Computed values

## aqueous [Ru(C2H3O2)2(H2O)4] complex, octahedral, singlet, ligand bound by 2 carboxyl O; ligand, in any protonation state: acetate
ωB97M-V/SMD//B3LYP-D4 with no outer waters results
IAO partial charge of Ru: 0.88 e
mean intrinsic atomic orbital charge per acetate ligand: -0.65 e
average IAO charge per water ligand: 0.11 e
IAO partial charge of the most positively charged hydrogen atom: 0.432 e

## amorphous In2O3, O atom (of a hydroxyl; neighbours In at 2.12 Å (which has 5 O), In at 2.19 Å (6 O); H at 0.988 Å; 0.99 Å from the defect) at interstitial H (charge +1; as a hydroxyl; nearest metals In at 2.5 Å, In at 2.6 Å, In at 2.7 Å, In at 2.8 Å and In at 3.0 Å)
LAK with a full core hole on r2SCAN geometries results
remark: such values missed their lab check; a learned potential made the glass
oxygen K-edge absorption threshold shift ΔE relative to the same atom in the absence of the defect: 2.60 eV
shift in the center of gravity of the O K-edge absorption relative to the same atom without the defect: 1.05 eV